## an O vacancy with added H and F near the interface of amorphous HfO2 on amorphous SiO2, 1.2 Å into the amorphous HfO2 from interface 1
HSE06 results
remark: one site in one model; not checked against measurements
E_bind (free H and F atom reference, >0 = bound), q = +1 in both initial and final states: 7.34 eV
E_bind (free H and F atom reference, >0 = bound), q = 0 in both initial and final states: 9.05 eV
energy gained on binding an isolated hydrogen atom and an isolated fluorine atom, Fermi level at the CBM of amorphous HfO2: 9.05 eV